r2SCAN+rVV10 shifted to the HSE06 gap gives C6H12O4 (space group P2/c) a refractive index at 589 nm (at 38° from c) of 1.53, a refractive index at 589 nm (along b) of 1.59 and a refractive index at 589 nm (at 34° from a) of 1.62. r2SCAN+rVV10 shifted to the HSE06 gap predicts that C₄H₁₀CaN₂O₅ (space group P1̄, no. 2) has a refractive index at 589 nm (at 51° from b) of 1.57, a refractive index at 589 nm (nearly perpendicular to the ab plane) of 1.62 and a refractive index at 589 nm (at 33° from a) of 1.68. r2SCAN shifted to the HSE06 gap gives Na4MgH6 (space group Cc) a refractive index at 589 nm (at 53° from c) of 1.69, a refractive index at 589 nm (along b) of 1.70 and a refractive index at 589 nm (at 35° from a) of 1.70. r2SCAN shifted to the HSE06 gap predicts that NaPdPS₄ (space group I4/mcm, no. 140) has a refractive index at 589 nm (across c) of 2.17 and a refractive index at 589 nm (along c) of 2.89. r2SCAN shifted to the HSE06 gap gives NaNbO3 (space group Pmn21) a refractive index at 589 nm (along a) of 2.27, a refractive index at 589 nm (along b) of 2.26 and a refractive index at 589 nm (along c) of 2.19. r2SCAN+rVV10 shifted to the HSE06 gap gives SrSb₂F₁₂ (space group P1̄, no. 2) a refractive index at 589 nm (at 42° from b) of 1.49, a refractive index at 589 nm (at 23° from a) of 1.50 and a refractive index at 589 nm (at 28° from c) of 1.51. r2SCAN shifted to the HSE06 gap predicts that Tb₂CuB₈O₁₆ (space group P2₁/c, no. 14) has a refractive index at 589 nm (along c) of 1.62, a refractive index at 589 nm (along a) of 1.70 and a refractive index at 589 nm (along b) of 1.70. r2SCAN+rVV10 shifted to the HSE06 gap predicts that Tl3CeBi3S8 (space group R-3m) has a refractive index at 589 nm (across c) of 3.59 and a refractive index at 589 nm (along c) of 3.51. r2SCAN shifted to the HSE06 gap predicts that silver titanium sulfide (Ag₄TiS₄) (space group I4̄2m, no. 121) has a refractive index at 589 nm (across c) of 2.91 and a refractive index at 589 nm (along c) of 2.83. r2SCAN+rVV10 shifted to the HSE06 gap predicts that barium bismuth sulfide (Ba₃Bi₂S₇) (space group C2/m, no. 12) has a refractive index at 589 nm (along b) of 2.67, a refractive index at 589 nm (nearly perpendicular to the bc plane) of 2.68 and a refractive index at 589 nm (at 9° from c) of 2.70. r2SCAN shifted to the HSE06 gap predicts that CsKTeF₆ (space group P3, no. 143) has a refractive index at 589 nm (across c) of 1.57 and a refractive index at 589 nm (along c) of 1.49. r2SCAN shifted to the HSE06 gap gives AgHfGe₂O₇ (space group C2, no. 5) a refractive index at 589 nm (at 28° from c) of 2.18, a refractive index at 589 nm (along b) of 2.76 and a refractive index at 589 nm (at 42° from a) of 2.78. r2SCAN shifted to the HSE06 gap predicts that Sr₄N₂ClF (space group R3̄m, no. 166) has a refractive index at 589 nm (across c) of 2.18 and a refractive index at 589 nm (along c) of 2.19. r2SCAN shifted to the HSE06 gap predicts that NASICON-type silver zirconium phosphate has a refractive index at 589 nm (across c) of 1.70 and a refractive index at 589 nm (along c) of 1.73. r2SCAN+rVV10 shifted to the HSE06 gap gives Te₃SeO₈ (space group P1̄, no. 2) a refractive index at 589 nm (at 22° from a) of 2.22, a refractive index at 589 nm (at 35° from c) of 2.25 and a refractive index at 589 nm (at 48° from b) of 2.29. r2SCAN shifted to the HSE06 gap predicts that RbScSiO₄ (space group P2₁/m, no. 11) has a refractive index at 589 nm (along b) of 1.69, a refractive index at 589 nm (at 31° from c) of 1.69 and a refractive index at 589 nm (at 12° from a) of 1.75. r2SCAN shifted to the HSE06 gap gives CuPN2 (space group I-42d) a refractive index at 589 nm (across c) of 2.39 and a refractive index at 589 nm (along c) of 2.37. r2SCAN+rVV10 shifted to the HSE06 gap predicts that RuTe₈Cl₂ (space group C2/c, no. 15) has a refractive index at 589 nm (along b) of 3.71, a refractive index at 589 nm (along a) of 4.57 and a refractive index at 589 nm (perpendicular to the ab plane) of 4.88. r2SCAN+U shifted to the HSE06 gap predicts that manganese iron fluoride (MnFeF₅) (space group C2/c, no. 15) has a refractive index at 589 nm (along c) of 1.56, a refractive index at 589 nm (along b) of 1.70 and a refractive index at 589 nm (perpendicular to the bc plane) of 1.76. r2SCAN+U shifted to the HSE06 gap gives SrCrF4 (space group C2/c) a refractive index at 589 nm (nearly perpendicular to the ab plane) of 1.50, a refractive index at 589 nm (along b) of 1.50 and a refractive index at 589 nm (at 6° from a) of 1.51. r2SCAN shifted to the HSE06 gap gives copper cadmium rhodium fluoride (CuCdRhF₆) (space group P4₂nm, no. 102) a refractive index at 589 nm (across c) of 2.21 and a refractive index at 589 nm (along c) of 1.75. r2SCAN+rVV10 shifted to the HSE06 gap predicts that radium gold fluoride (RaAu₂F₁₂) (space group P4̄m2, no. 115) has a refractive index at 589 nm (across c) of 1.73 and a refractive index at 589 nm (along c) of 1.72. r2SCAN+rVV10 shifted to the HSE06 gap predicts that strontium bismuth nitride (Sr₃BiN) (space group P6₃/mmc, no. 194) has a refractive index at 589 nm (across c) of 3.71 and a refractive index at 589 nm (along c) of 3.45. r2SCAN shifted to the HSE06 gap predicts that KAlGeO₄ (space group P6₃, no. 173) has a refractive index at 589 nm (across c) of 1.58 and a refractive index at 589 nm (along c) of 1.57.